First-principles data

ZnBeS2 (#122) was studied in DFT (PBE), where its compression modulus equals 81 GPa. Sr3CuAu2As3 (#63) was studied in r2SCAN+rVV10, where its formation energy from the elements equals -1.02 eV/atom.